Computed values

r²SCAN predicts that ordered Sr2Ga0.5Al0.5 [P4/mmm] has a unscreened plasma energy of free electrons of 3.24 eV, a least unscreened plasma energy over polarisations of 1.70 eV, a lowest plasmon of 9.58 eV, a plasmonic quality −ε1/ε2 at 633 nm of 0.94, a sunlight absorbed by an opaque piece of 39 % and a daylight through a 10 nm film of 52 %.
r²SCAN predicts that SrCaPd2Al4 [Amm2] has a unscreened plasma energy of free electrons of 4.61 eV, a least unscreened plasma energy over polarisations of 3.80 eV, a lowest plasmon of 12.82 eV, a plasmonic quality −ε1/ε2 at 633 nm of 0.47, a sunlight absorbed by an opaque piece of 39 % and a daylight through a 10 nm film of 41 %.
r²SCAN gives Al3Rh2Mn [P4/mmm] a unscreened plasma energy of free electrons of 4.47 eV, a least unscreened plasma energy over polarisations of 4.23 eV, a lowest plasmon of 19.88 eV, a sunlight absorbed by an opaque piece of 45 %, a daylight through a 10 nm film of 28 % and a width of hyperbolic range of 0.00 eV.
r²SCAN predicts that RhInGa [P-62m] has a unscreened plasma energy of free electrons of 4.42 eV, a least unscreened plasma energy over polarisations of 3.91 eV, a lowest plasmon of 14.66 eV, a plasmonic quality −ε1/ε2 at 633 nm of 0.47, a sunlight absorbed by an opaque piece of 37 % and a daylight through a 10 nm film of 28 %.
r²SCAN predicts that Sn4CuPtLa2 [Amm2] has a unscreened plasma energy of free electrons of 2.97 eV, a least unscreened plasma energy over polarisations of 2.35 eV, a lowest plasmon of 13.16 eV, a plasmonic quality −ε1/ε2 at 633 nm of 0.06, a sunlight absorbed by an opaque piece of 43 % and a daylight through a 10 nm film of 25 %.
r²SCAN gives Zn2AuLaGe [Imm2] a unscreened plasma energy of free electrons of 4.90 eV, a least unscreened plasma energy over polarisations of 4.69 eV, a lowest plasmon of 13.08 eV, a sunlight absorbed by an opaque piece of 44 %, a daylight through a 10 nm film of 24 % and a width of hyperbolic range of 0.00 eV.
r²SCAN predicts that ZnZrSc2 [P4/mmm] has a unscreened plasma energy of free electrons of 2.71 eV, a least unscreened plasma energy over polarisations of 2.35 eV, a lowest plasmon of 14.11 eV, a sunlight absorbed by an opaque piece of 42 %, a daylight through a 10 nm film of 27 % and a width of hyperbolic range of 0.00 eV.
r²SCAN gives Cu2MgYGe2 [P-3m1] a unscreened plasma energy of free electrons of 5.00 eV, a least unscreened plasma energy over polarisations of 4.68 eV, a lowest plasmon of 15.10 eV, a sunlight absorbed by an opaque piece of 48 %, a daylight through a 10 nm film of 32 % and a width of hyperbolic range of 0.00 eV.
r²SCAN predicts that PdAu6Zn8 [R-3] has a unscreened plasma energy of free electrons of 5.70 eV, a least unscreened plasma energy over polarisations of 5.40 eV, a lowest plasmon of 10.36 eV, a plasmonic quality −ε1/ε2 at 633 nm of 1.4, a sunlight absorbed by an opaque piece of 22 % and a daylight through a 10 nm film of 31 %.
r²SCAN gives ordered YMg0.5Zn3.5 [P-4m2] a unscreened plasma energy of free electrons of 6.02 eV, a least unscreened plasma energy over polarisations of 5.25 eV, a lowest plasmon of 12.82 eV, a plasmonic quality −ε1/ε2 at 633 nm of 0.54, a sunlight absorbed by an opaque piece of 31 % and a daylight through a 10 nm film of 37 %.
r²SCAN predicts that Zn2IrRh3 [P4/mmm] has a unscreened plasma energy of free electrons of 5.52 eV, a least unscreened plasma energy over polarisations of 4.22 eV, a lowest plasmon of 22.14 eV, a plasmonic quality −ε1/ε2 at 633 nm of 0.42, a sunlight absorbed by an opaque piece of 28 % and a daylight through a 10 nm film of 15 %.
r²SCAN gives Pd2Rh3 [R-3m] a unscreened plasma energy of free electrons of 7.04 eV, a least unscreened plasma energy over polarisations of 6.00 eV, a lowest plasmon of 8.53 eV, a plasmonic quality −ε1/ε2 at 633 nm of 1.2, a sunlight absorbed by an opaque piece of 17 % and a daylight through a 10 nm film of 13 %.